r²SCAN+rVV10 predicts that the reaction NiCp2 → C10H9Ni* + H* (by C-H scission; NiCp2 = bis(cyclopentadienyl)nickel) at a full inhibitor layer of (dimethylamino)trimethylsilane (bound by SiMe3(NMe2) → SiC5H14N* + ½ H2; 1.9 per nm²), less one molecule per cell, on clean Ru(0001) (1.57 nm² supercell) (remark: not checked against measurements) has a ΔE, separated reactants → adsorbed products of -3.95 eV. ωB97M-V//r²SCAN+rVV10 predicts that the reaction Ru(dmbd)(CO)3 → Ru(dmbd)(CO)2* + CO (Ru(dmbd)(CO)3 = tricarbonyl(2,3-dimethylbutadiene)ruthenium) on Al2O3 (amorphous, 7.2 surface F per nm²) (1.11 nm² supercell) (remark: r2SCAN+rVV10 missed its lab check on barriers; one patch of a glass that a learned potential made; the slab has a lower form) has an activation barrier from the adsorbed state of 1.37 eV and a saddle-point energy relative to the isolated reactants of 0.19 eV. transition-state theory on optB88-vdW//r²SCAN+rVV10 predicts that aniline adsorbed on chlorinated monoclinic HfO2(-111), with 2.3 terminal Cl and 6.9 bridging Cl per nm² (1.31 nm² cell, gas at 10 Pa) (remark: not checked against measurements; includes the strain of a crowded layer) has a log10 θeq of the intact molecule at 250 °C, neglecting reactions of -6.6. rev-vdW-DF2//r²SCAN+rVV10 gives H2 adsorbed on a full inhibitor layer of C6H6 (bound by C6H6 → C6H5* + ½ H2; 2.6 per nm²) on clean Mo(110) (1.54 nm² supercell) (remark: r2SCAN+rVV10 missed its lab check on layers' densities and losses) a molecular ΔE_ads (negative for binding) of -0.08 eV. r²SCAN+rVV10 predicts that H2 adsorbed on a full inhibitor layer of diethyl sulfide (bound by Et2S → C2H5S* + C2H5*; 2.7 per nm²) on clean W(110) (1.48 nm² supercell) (remark: the reference surface relaxed to a lower form) has a shortest H(molecule)–H(surface) distance of 2.65 Å and a net Bader charge on the adsorbed molecule of 0.00 e. r²SCAN+rVV10 gives H2 adsorbed on O-terminated TiN(111) (a complete O layer on the sites of the next N layer, H on a third of the O) carrying the product of O-H* + WF6 → O-WF5* + HF (0.93 nm² supercell) (remark: not checked against measurements) a molecular ΔE_ads (negative for binding) of -0.10 eV. rev-vdW-DF2//r²SCAN+rVV10 gives tricarbonyl(trimethylenemethane)ruthenium adsorbed on Cu(100)-c(2×2)-Cl (fourfold hollow sites) (1.01 nm² supercell) (remark: not checked against measurements) a molecular ΔE_ads (negative for binding) of -0.38 eV. transition-state theory on ωB97M-V//r²SCAN+rVV10 gives the reaction O-H* + HfCp(NMe2)3 → O-Hf(NMe2)3* + CpH (HfCp(NMe2)3 = (cyclopentadienyl)tris(dimethylamido)hafnium) on (OH + H)/Si(100)-(2×1) (1 OH and 1 H per dimer, all OH on the same side of the row) (A = 1.18 nm², P = 10 Pa) (remark: r2SCAN+rVV10 missed its lab check on sticking probabilities; a higher saddle may lie on the way; a lower path may exist; with estimated vibrations) a log10 of the rate constant from the adsorbed state in s⁻¹ at 250 °C of 2.6. optB88-vdW//r²SCAN+rVV10 predicts that the reaction [C4H9S]* + MoCl5 → Cl* + [C4H9S]MoCl4 at a full inhibitor layer of butanethiol (bound by BuSH + OH* → C4H9S* + H2O; 3.8 per nm²) on disordered RuO2 layer on Ru(0001), with 3.8 OH per nm² (a model of ruthenium's native oxide) (1.57 nm² cell) (remark: not checked against measurements; an unconfirmed saddle; its electronic state is in doubt; one patch of a glass that a learned potential made) has a saddle-point energy relative to the isolated reactants of -1.13 eV. HSE06-D3(BJ)//r²SCAN+rVV10 predicts that the reaction [C6H5O]* + Ru(EtCp)2 → EtCp* + [C6H5O]Ru(EtCp) (Ru(EtCp)2 = bis(ethylcyclopentadienyl)ruthenium) at a full inhibitor layer of phenol (bound by phenol + OH* → C6H5O* + H2O; 4.1 per nm²) on amorphous SiO2 with 4.1 OH per nm² (1.45 nm² cell) (remark: not checked against measurements; from a constrained structure, not a true saddle; one patch of a glass that a learned potential made; the slab has a lower form) has a saddle-point energy relative to the isolated reactants of 5.10 eV and an activation barrier from the adsorbed state of 6.05 eV. transition-state theory on rev-vdW-DF2//r²SCAN+rVV10 predicts that the reaction O-H* + MoCl5 → O-MoCl4* + HCl at a full inhibitor layer of ethanol (bound by EtOH + OH* → C2H5O* + H2O; 3.4 per nm²) on amorphous WO3 with 4.1 OH/nm² (model of the native oxide on W) (A = 1.46 nm², P = 10 Pa) (remark: not checked against measurements; a surface atom is drawn up, over an unknown barrier; from a constrained structure, not a true saddle; one patch of a glass that a learned potential made; the products lie above the transition state; with estimated vibrations) has an activation energy of the reaction from the adsorbed state, from the local Arrhenius slope at 400 °C of 0.37 eV, a log10 of the rate constant from the adsorbed state in s⁻¹ at 400 °C of 10.4 and a base-10 logarithm of the reactive sticking coefficient, 400 °C of -1.6. transition-state theory on rev-vdW-DF2//r²SCAN+rVV10 gives the reaction Ru(tmm)(CO)3 → Ru(tmm)(CO)2* + CO (Ru(tmm)(CO)3 = tricarbonyl(trimethylenemethane)ruthenium) at a full inhibitor layer of pyridine (bound by pyridine → C5H4N* + H*; 2.0 per nm²) on amorphous MoO3 slab with a surface OH density of 4.1 per nm², modeling the native oxide on molybdenum (A = 1.46 nm², P = 10 Pa) (remark: not checked against measurements; its electronic state is in doubt; one patch of a glass that a learned potential made; with estimated vibrations) a common logarithm of the rate coefficient for the reverse process (per second) at 250 °C of 9.5, an Arrhenius activation energy for desorption of the gaseous product at 250 °C of 0.25 eV, a lg(k_des/s⁻¹) for gaseous product desorption, T = 250 °C of 11.8 and a base-10 logarithm of the reactive sticking coefficient, 250 °C of -13.4. optB88-vdW//r²SCAN+rVV10 predicts that the reaction MoO2Cl2 → MoO2Cl2* (between the inhibitors) at a full inhibitor layer of butanal (bound by butanal → C4H7O* + ½ H2; 6.1 per nm²), less one molecule per cell, on bare Co(0001) (1.47 nm² cell) (remark: not checked against measurements; the inhibitors move aside, over an unknown barrier; the reference layer relaxed to a lower form) has a ΔE, separated reactants → adsorbed products of -1.40 eV. rev-vdW-DF2//r²SCAN+rVV10 predicts that the reaction Ge-H* + MoCl5 → Ge-MoCl4* + HCl on Si0.5Ge0.5(100) with Si–Ge dimers each carrying OH on the Si and H on the Ge, the OH alternating sides along the row (1.22 nm² supercell) (remark: r2SCAN+rVV10 missed its lab check on barriers; a higher saddle may lie on the way; an unconfirmed saddle; one random arrangement of the alloy) has an activation barrier from the adsorbed state of 0.84 eV and a saddle-point energy relative to the isolated reactants of -0.61 eV. rev-vdW-DF2//r²SCAN+rVV10 gives the reaction Ru(cymene)(chd) → C16H21Ru* + H* (by C-H scission, and then H2O leaves to the gas, taking the surface's OH with it; Ru(cymene)(chd) = (1,3-cyclohexadiene)(p-cymene)ruthenium) on Cu2O(100) with 5.6 bridging OH/nm² (model of native copper oxide) (1.43 nm² supercell) (remark: not checked against measurements; the gaseous product is hardly bound there) a ΔE, separated reactants → adsorbed products of 0.37 eV. optB88-vdW//r²SCAN+rVV10 gives the reaction MoCl5 → MoCl4* + Cl* at a full inhibitor layer of butanethiol (bound by BuSH → C4H9S* + ½ H2; 6.5 per nm²), less one molecule per cell, on clean NiAl (110) facet (0.92 nm² supercell) (remark: not checked against measurements; from a constrained structure, not a true saddle; the inhibitors move aside, over an unknown barrier; the reference layer relaxed to a lower form; the top may be a constrained point on the way into the layer) a saddle-point energy relative to the isolated reactants of 0.64 eV. transition-state theory on optB88-vdW//r²SCAN+rVV10 predicts that tetrakis(dimethylamido)hafnium adsorbed on a full inhibitor layer of (dimethylamino)trimethylsilane (bound by SiMe3(NMe2) → SiC5H14N* + ½ H2; 1.9 per nm²), less one molecule per cell, on bare cubic TaN(100), distorted (A = 1.54 nm², P = 10 Pa) (remark: not checked against measurements; its electronic state is in doubt; the ideal slab's distortion is peculiar to this cell; with estimated vibrations) has a log10 θeq of the intact molecule at 250 °C, neglecting reactions of -7.5. r²SCAN+rVV10 gives the reaction HfCp(OMe)3 → C8H13HfO3* + H* (by C-H scission; HfCp(OMe)3 = (cyclopentadienyl)trimethoxohafnium) on bare C54 TiSi2(001) surface (1.57 nm² supercell) (remark: this method missed its lab check on barriers; other bonds change too; the slab has a lower form) an activation barrier from the adsorbed state of 0.97 eV and a saddle-point energy relative to the isolated reactants of -2.57 eV. transition-state theory on HSE06-D3(BJ)//r²SCAN+rVV10 predicts that bis(ethylbenzene)molybdenum adsorbed on 4H-SiC(0001) slab with every top-layer silicon atom terminated by one OH group (0.98 nm² supercell) (remark: not checked against measurements; an electron probably moves on adsorption; on the hexagonally stacked one of this polytype's two terraces) has a molecular desorption activation energy from the local Arrhenius slope at 250 °C of 0.84 eV, a log10 of the molecular desorption rate constant in s⁻¹ at 150 °C of 8.1, a log10 of the molecular desorption rate constant in s⁻¹ at 250 °C of 10.1, a log10 of the molecular desorption rate constant in s⁻¹ at 350 °C of 11.3 and a log10 of the molecular desorption rate constant in s⁻¹ at 450 °C of 12.2. transition-state theory on optB88-vdW//r²SCAN+rVV10 predicts that bis(ethylcyclopentadienyl)ruthenium adsorbed on a full inhibitor layer of (dimethylamino)trimethylsilane (bound by SiMe3(NMe2) → SiC5H14N* + ½ H2; 2.0 per nm²) on bare W2N(001) with the tetragonal β-Mo2N structure (A = 1.46 nm², P = 10 Pa) (remark: not checked against measurements; its electronic state is in doubt; the slab has a lower form; with estimated vibrations) has a log10 θeq of the intact molecule at 250 °C, neglecting reactions of -3.1. r²SCAN+rVV10 predicts that tetrakis(tert-butoxo)hafnium adsorbed on F/NH-terminated amorphous Si3N4 (4.3 F nm⁻², 4.3 NH nm⁻²) (1.16 nm² supercell) (remark: not checked against measurements; crowded by its periodic images; one patch of a glass that a learned potential made; the slab has a lower form) has a molecular ΔE_ads (negative for binding) of -1.26 eV. optB88-vdW//r²SCAN+rVV10 gives the reaction O-H* + Zr(NMe2)4 → O-Zr(NMe2)3* + HNMe2 (Zr(NMe2)4 = tetrakis(dimethylamido)zirconium) at a full inhibitor layer of butanethiol (bound by BuSH + OH* → C4H9S* + H2O; 3.0 per nm²) on hydroxylated m-ZrO2(-111), bridging OH coverage 4.5 nm⁻² (1.33 nm² supercell) (remark: not checked against measurements; other bonds change too) a ΔE, separated reactants → adsorbed products of -1.12 eV and an energy of the separated products relative to the separated reactants of -1.50 eV.